DFT results

We ran r2SCAN ΔSCF on r2SCAN+rVV10 geometries on a surface Ti atom (bonded to 5 N, and to Cl of the adsorbate; level with the adsorbate-free surface's top heavy atom; one of 3 alike) beside reacted GaCl3 (split into ClGa (on Ti) and 2 × Cl (on Ti)) on bare (100) face of TiN (adsorbed at an areal density of 0.86/nm²) (remark: its lab check passed, but had no case like this; other products may be lower) and found that its Ti 2p3/2 core-level shift with respect to the substrate line is 0.40 eV, its initial-state component of the Ti 2p3/2 binding energy shift with respect to the substrate line is 0.51 eV and its final-state contribution to the Ti 2p3/2 core-level shift relative to the substrate peak is -0.11 eV. When a Zr-for-Hf substitution next to a Zr-for-Hf substitution in ferroelectric orthorhombic hafnia (charge -1, spin 1/2, about C1 symmetry, nucleus: Zr with 7 O at 2.08 to 2.40 Å, part of the defect, 3.23 Å from the atom with the most spin) is calculated with HSE (remark: hardly checked against measurements for such a metal; much of the isotropic part may be the PAW potential's error; the isotropic part is numerically unsure by about 3 MHz; the electron may be partly the host's own; the orbital term is left out, and may be large; the isotropic part lacks core polarization), the isotropic component of the ⁹¹Zr hyperfine tensor is 45.6 MHz. When one triplet O2 molecule in a-Hf2Si2O5N2 (min.-energy site, 1 cell, d(center–nearest atom) = 2.44 Å in pristine glass, min. contact d(O···O) = 2.64 Å) is calculated with r2SCAN+rVV10 (remark: not checked against measurements; a learned potential made the glass; the search can miss sites where the gas takes an electron or reacts), the E_sol (vs. free gas, < 0 if bound) is 0.02 eV and the zero-point energy (ZPE) contribution to the energy of solution is 0.04 eV. When an O atom (bonded to 4 Ga; 3.78 Å from the defect) at an O vacancy holding two H (charge +2; as one H on metal and a hydroxyl; the missing O was bonded to 3 Ga; nearest metals Ga at 1.8 Å, Ga at 2.0 Å, Ga at 2.2 Å, Ga at 3.1 Å and Zn at 3.6 Å) in amorphous Ga-Zn oxide (Ga:Zn = 5:1) is calculated with LAK on r2SCAN geometries (remark: such values missed their lab check; a learned potential made the glass), the ¹⁷O QCC (C_Q) is 1.72 MHz. When Ga-doped MgZnO2 (Pmc2₁), 12.5% Ga_Mg, 2.6×10²¹ cm⁻³ (ordered alloy, periodic dopants in charge state q = 0, undoped lattice parameters from r2SCAN, w/o SOC) is calculated with LAK on r2SCAN geometries (remark: not checked against measurements), the no. of mobile electrons per dopant atom is 1. We ran r2SCAN+rVV10//rev-vdW-DF2 on solid Sm(C2H12B2N)3(thf) (C2H12B2N has SMILES [BH3-][N+]([BH3-])(C)C) (molecular crystal, space group Pca21, 8 formula units per primitive cell) (remark: the same calculation in rev-vdW-DF2 missed its lab check on differences between like compounds) and found that its electronic energy change on sublimation (no vibrational terms) is 134.4 kJ mol⁻¹ and its Δ_subH at 298 K (approximated by static Δ_subE − 2RT) is 129.5 kJ mol⁻¹. We ran harmonic transition-state theory on RPBE//rev-vdW-DF2 on Ni(CH2CHCH2)2(ads) → Ni(CH2CHCH2)(CH2CHCH)(ads) + H(ads) on NiSi2(111) (Si termination, Ni precoverage 15.6 nm⁻²) (surface cell area 1.15 nm²) (remark: an adsorbed state may be short-lived; the barrier may be too low, as DFT didn't follow the whole path; may be too fast, as any rise to the separated fragments isn't counted) and found that its log10 of the forward rate constant in s⁻¹ at 200 °C is 7.6, its log10 of the forward rate constant in s⁻¹ at 300 °C is 8.5 and its log10 of the forward rate constant in s⁻¹ at 400 °C is 9.1. When an In atom (bonded to 6 O; to 5 O without the defect; 2.64 Å from the defect) at interstitial H (charge +1; as a hydroxyl; nearest metals Zn at 2.3 Å, In at 2.6 Å, In at 2.6 Å, In at 2.6 Å and In at 3.0 Å) in non-crystalline In–Ga–Zn oxide with [In]:[Ga]:[Zn] = 3:1:1 is calculated with HSE06 on r2SCAN geometries (remark: such values missed their lab check, which had only other elements; a learned potential made the glass; the structure isn't a minimum in HSE06; includes a lasting rearrangement of the glass), the C_Q(¹¹⁵In) is -126 MHz. We ran GGA-PBEsol on a single Pt adatom at a close-packed step of Ta(110) and found that its adatom energy at the step bottom relative to the terrace is -0.510 eV. When an O atom (bonded to 2 In, 1 Ga and 1 Zn; 3.97 Å from the defect) at an O vacancy holding one H (charge +1; as H on metal; the missing O was bonded to 2 In and 1 Ga; nearest metals In at 1.9 Å, In at 2.1 Å, Ga at 2.7 Å, Ga at 3.1 Å and Ga at 3.4 Å) in non-crystalline In–Ga–Zn oxide with [In]:[Ga]:[Zn] = 3:2:1 is calculated with LAK on r2SCAN geometries (remark: such values missed their lab check; a learned potential made the glass), the ¹⁷O QCC (C_Q) is -2.78 MHz. We ran HSE on a Re-for-Hf substitution in 1T-hafnium disulphide in P-3m1 (remark: spin-orbit coupling matters here, and is left out; less sure for a partly filled d or f shell) and found that its (0/1-) CTL above the VBM is 1.56 eV and its (0/1-) CTL below the CBM is 0.31 eV. We ran r²SCAN on an O vacancy with added 2 H near the interface of SiO2 on Si0.75Ge0.25(110) strained to Si (within non-crystalline SiO2, 0.3 Å from interface no. 1) (remark: one site in one model; not checked against measurements) and found that its energy released on binding 2 free H atoms at constant charge 0 is 5.28 eV, its binding energy w.r.t. 2 gas-phase H atoms (positive when bound), Fermi level at the valence band edge of Si0.75Ge0.25 is 5.28 eV, its binding energy relative to 2 atomic H (positive if bound), Fermi level at the center of the Si0.75Ge0.25 bandgap is 5.28 eV and its energy gained on binding 2 isolated hydrogen atoms, Fermi level at the CBM of Si0.75Ge0.25 is 5.28 eV. When a Hf atom (bonded to 8 O at 2.04 to 2.34 Å; 3.2 Å from the defect's centre; 2.0 Å into the amorphous HfO2 from the interface) at interstitial O (charge 0; 3.4 Å into the amorphous HfO2 from the interface) in a stack of amorphous HfO2 on amorphous SiO2 is calculated with PBEsol ΔSCF on HSE06 geometries (remark: atoms' shifts narrowly missed their lab check; one small model of the interface; the frozen core made Hf's shifts 21% too large in test molecules), the E_B − ⟨E_B⟩ for Hf 4f (average taken inside the amorphous HfO2 without the defect) is 0.19 eV, the initial-state contribution to the Hf 4f core-level shift relative to the mean line position inside defect-free amorphous HfO2 is 0.20 eV and the final-state contribution to the Hf 4f core-level shift relative to the mean line inside defect-free amorphous HfO2 is -0.01 eV. When a Zn atom (bonded to 4 O; 3.80 Å from the defect) at an O vacancy with one H 4.0 Å away (charge -1; as H on metal; the missing O was bonded to 2 In and 1 Ga; the metals nearest to the vacant site are Zn at 1.7 Å, In at 2.0 Å, In at 2.5 Å, Zn at 3.0 Å and Ga at 3.5 Å) in a-InGaZnO4 cooled at a rate of 270 × 10¹² K/s is calculated with r²SCAN (remark: not checked against measurements; a learned potential made the glass; it may ionize in a larger cell; metals trap two of the electrons, and in HSE06 such forms are almost never as stable as charge +1; without the cell's charged background, about 0.2 eV higher per unit of positive charge; with the core hole its sign may differ), the Zn 1s BE shift (initial state only) vs. mean Zn BE of the defect-free film is 0.06 eV and the defect-induced initial-state shift in the Zn 1s binding energy of the same atom is 0.05 eV. When a vanadium-for-La substitution in hexagonal lanthana in P-3m1 (charge 0, spin 1, about C3v symmetry, nucleus: O with 5 La at 2.43 to 2.80 Å, 3.46 Å from the atom with the most spin, mean of 3 alike) is calculated with HSE, the principal component of A(¹⁷O) with the smallest absolute value is -0.16 MHz, the intermediate-magnitude principal value of the ¹⁷O hyperfine tensor is -0.18 MHz, the ¹⁷O principal hyperfine coupling constant (largest in magnitude) is -1.11 MHz and the core-polarization contribution to the ¹⁷O isotropic hyperfine coupling constant is 0.04 MHz. When an added helium atom in amorphous W2N (averaged over structural models, ZPE neglected) is calculated with PBEsol on rescaled r2SCAN geometries (remark: not checked against measurements; a cell of the glass isn't fully settled; a learned potential made the glass), the ΔE_sol,min per atom (He gas reference) is 0.96 eV. We ran r2SCAN ΔSCF on a Zn atom (neighbours O at 1.85, 1.86 and 1.99 Å; nearest metal Zn at 2.86 Å; 1.99 Å from the defect) at an O vacancy (charge +2; the missing O was bonded to 3 In and 1 Zn; nearest metals Zn at 2.0 Å, In at 2.2 Å, In at 2.6 Å, Zn at 2.8 Å and In at 3.2 Å) in non-crystalline In–Ga–Zn oxide with [In]:[Ga]:[Zn] = 2:1:2 (remark: not checked against measurements; a learned potential made the glass; without the cell's charged background, about 0.2 eV higher per unit of positive charge) and found that its Zn 2p core-level shift (CLS) from the mean Zn binding energy in the pristine film is 0.69 eV. We ran rev-vdW-DF2 on a neighbouring Fe_Mo + O_S defect pair in a free-standing 2H-MoS2 monolayer (remark: its spin or shape changed in this method; such values missed their lab check) and found that its (1+/0) CTL above the VBM is 0.51 eV, its (1+/0) CTL below the CBM is 1.22 eV, its ε(+1/0) vs. vacuum is -5.65 eV, its (0/1-) CTL above the VBM is 1.35 eV, its (0/1-) CTL below the CBM is 0.38 eV and its ε(0/-1) vs. vacuum is -4.81 eV. When H_i in a-In-Ga-Zn-O (In:Ga:Zn = 2:2:1) is calculated with HISS + transition-state theory with r2SCAN prefactors (remark: a learned potential made the glass; the activation energy is too high, to judge by measurements), the sample-to-sample standard deviation of the diffusion activation energy, charge +1, 100–400 °C is 0.22 eV. When the reaction Mo(PhEt)2* → Mo(cyclo[C(CHCH3)CHCHCHCHCH])(PhEt)* + H* on Mo(321) precovered with 7.8 H per nm² (1.67 nm² cell, PhEt: ethylbenzene) is calculated with r2SCAN+rVV10//rev-vdW-DF2 (remark: the same calculation in rev-vdW-DF2 missed its lab check on clean surfaces' barriers; any barrier to entering the layer is left out), the transition-state energy referenced to the vapor-phase reactant is -4.94 eV. We ran r²SCAN on disilicon dinitride oxide in Cmc21 (sinoite structure (lattice parameters c < b < a), tension along [010] under uniaxial stress) and found that its true tensile stress σ at ε = 30% is 53.1 GPa, its true tensile stress σ at ε = 31.2% is 52.6 GPa, its true tensile stress σ at ε = 31.9% is 51.4 GPa and its true tensile stress σ at ε = 32.5% is 50.6 GPa. We ran ωB97X-D3(BJ) on the gas-phase protolysis Co(EtCp)2 + HCOOH → Co(EtCp)(HCOO) + EtCpH (EtCpH: 1-ethylcyclopentadiene) and found that its H-C bond length in the second product (bond formed by the reaction) is 1.11 Å and its BO_Mayer(H–C) of the new bond in product 2 is 0.92. We ran r2SCAN on r2SCAN+rVV10 geometries on an F atom (in C5HF6O2; bonded to C; one of 6 alike) of reacted hexafluoroacetylacetone (enol) (split into C5HF6O2 (on Zn) and H (on O)) on pristine wurtzite ZnO(10-10) (adsorbed at an areal density of 0.75/nm²) (remark: other products may be lower) and found that its Bader charge on F in the ground state is -0.66 e, its atoms-in-molecules (AIM) charge on F with the core vacancy present and its charge counted is 0.06 e, its adsorbate's uptake of Bader electrons in response to core ionisation (overstates the charge transfer) is 0.10 and its spread of the F 1s initial-state shifts across like atoms (highest minus lowest) is 0.26 eV. We ran PBE0-D3(BJ)/SMD//B3LYP-D4 on the aqueous oxidation of the Ge-Ge bond of Ge(OH)3-GeH3 (a cluster model of germanium) by H2O2 with HCl (3 further explicit waters, etchant at 1 mol/L, its parts already together, multistep oxidation) (remark: this method missed its lab check; the change with temperature is unreliable; a lower path may exist; ωB97M-V's barriers for Ge and SiGe are far above those from measured etch rates) and found that its base-10 logarithm of the per-bond Eyring rate in s⁻¹ at 80 °C and a pre-associated etchant concentration of 1 mol L⁻¹ is -5.2.